Calculated properties

| Crystal | Symmetry | Functional | Result |
|---|---|---|---|
| monoclinic InSnF3 | P2_1/m | r2SCAN+rVV10 shifted to the HSE06 gap | static index of refraction (electronic only) 2.16; clamped-ion dielectric permittivity ε(∞) 4.66; index of refraction at 589 nm 2.39; static electronic birefringence 0.381; optical anisotropy Δn (589 nm) 0.709; photon energy at which the direct absorption coefficient reaches 1 μm⁻¹ 2.54 eV |
| monoclinic AgGaP2O7 | P2_1/c | r2SCAN shifted to the HSE06 gap | static index of refraction (electronic only) 1.68; clamped-ion dielectric permittivity ε(∞) 2.82; index of refraction at 589 nm 1.69; static electronic birefringence 0.012; optical anisotropy Δn (589 nm) 0.013; reciprocal dispersive power 70 |
| orthorhombic BaZnOSe | Cmcm | r2SCAN shifted to the HSE06 gap | static index of refraction (electronic only) 2.23; clamped-ion dielectric permittivity ε(∞) 4.98; index of refraction at 589 nm 2.33; static electronic birefringence 0.178; optical anisotropy Δn (589 nm) 0.221; reciprocal dispersive power 17 |
| monoclinic C8H8Br2F2 | P2_1/c | r2SCAN+rVV10 shifted to the HSE06 gap | static index of refraction (electronic only) 1.68; clamped-ion dielectric permittivity ε(∞) 2.82; index of refraction at 589 nm 1.70; static electronic birefringence 0.066; optical anisotropy Δn (589 nm) 0.072; reciprocal dispersive power 54 |
| triclinic AsS5Cl | P1 | r2SCAN+rVV10 shifted to the HSE06 gap | static index of refraction (electronic only) 2.22; clamped-ion dielectric permittivity ε(∞) 4.95; index of refraction at 589 nm 2.34; static electronic birefringence 0.291; optical anisotropy Δn (589 nm) 0.372; reciprocal dispersive power 14 |
| orthorhombic HgZn3Se4 | Pmn2_1 | r2SCAN+rVV10 shifted to the HSE06 gap | static index of refraction (electronic only) 2.60; clamped-ion dielectric permittivity ε(∞) 6.76; index of refraction at 589 nm 2.86; static electronic birefringence 0.032; optical anisotropy Δn (589 nm) 0.080; photon energy at which the direct absorption coefficient reaches 1 μm⁻¹ 1.76 eV |
| monoclinic Ca3HoSb3 | Cc | r2SCAN+rVV10 shifted to the HSE06 gap | static index of refraction (electronic only) 3.46; clamped-ion dielectric permittivity ε(∞) 12.0; index of refraction at 589 nm 3.97; static electronic birefringence 0.072; optical anisotropy Δn (589 nm) 0.064; photon energy at which the direct absorption coefficient reaches 1 μm⁻¹ 1.30 eV |
| triclinic Ho4Zr3O12 | P-1 | r2SCAN shifted to the HSE06 gap | static index of refraction (electronic only) 1.99; clamped-ion dielectric permittivity ε(∞) 3.95; index of refraction at 589 nm 2.02; static electronic birefringence 0.044; optical anisotropy Δn (589 nm) 0.047; reciprocal dispersive power 44 |
| Ba9Nb2O(CN2)N8 | P-1 | r2SCAN shifted to the HSE06 gap | static index of refraction (electronic only) 2.32; clamped-ion dielectric permittivity ε(∞) 5.38; index of refraction at 589 nm 2.46; static electronic birefringence 0.093; optical anisotropy Δn (589 nm) 0.104; reciprocal dispersive power 10 |
| rhombohedral NaTl2F7 | R-3m | r2SCAN shifted to the HSE06 gap | static index of refraction (electronic only) 1.64; clamped-ion dielectric permittivity ε(∞) 2.70; index of refraction at 589 nm 1.67; static electronic birefringence 0.065; optical anisotropy Δn (589 nm) 0.068; reciprocal dispersive power 29 |
| monoclinic CaBiF5 | C2/c | r2SCAN shifted to the HSE06 gap with spin–orbit coupling | static index of refraction (electronic only) 1.57; clamped-ion dielectric permittivity ε(∞) 2.45; index of refraction at 589 nm 1.59; static electronic birefringence 0.030; optical anisotropy Δn (589 nm) 0.028; reciprocal dispersive power 31 |
| C12H14AgF6N6Sb | C2/c | r2SCAN+rVV10 shifted to the HSE06 gap | static index of refraction (electronic only) 1.76; clamped-ion dielectric permittivity ε(∞) 3.10; index of refraction at 589 nm 1.82; static electronic birefringence 0.238; optical anisotropy Δn (589 nm) 0.299; reciprocal dispersive power 13 |